With DFT (PBEsol), we obtain for HfO8Ru2Ti (No. 35) a V/N of 11 Å3/atom.